Calculated properties

## β-Si3N4 [P63/m], Re on Si's site, net spin 1 μB at charge +2 and 2 μB at charge +1
HSE06 results
mass-weighted atomic displacement between the relaxed +2 and +1 charge states: 2.10 amu^½ Å
maximum atomic displacement between charge states +2 and +1: 0.13 Å

## 4H-SiC [P6_3mc], nitrogen-hydrogen pair (N(i)–H(i)), spin magnetic moments of 1 and 0 μB in charge states +1 and 0, respectively
HSE06 results
mass-weighted atomic displacement between the relaxed +1 and 0 charge states: 0.70 amu^½ Å
maximum atomic displacement between charge states +1 and 0: 0.06 Å

## wurtzite GaN [P63mc], Mn on Ga's site, net spin 2 μB at charge +2 and 3 μB at charge +1
DD-r²SCAN results
mass-weighted atomic displacement between the relaxed +2 and +1 charge states: 1.35 amu^½ Å
maximum atomic displacement between charge states +2 and +1: 0.16 Å

## alpha-Al2O3, interstitial iridium atom, spin magnetic moments of 0 and 1 μB in charge states -1 and -2, respectively
HSE06 results
remark: the same atoms are lower as another defect
mass-weighted atomic displacement between the relaxed -1 and -2 charge states: 9.03 amu^½ Å
maximum atomic displacement between charge states -1 and -2: 1.22 Å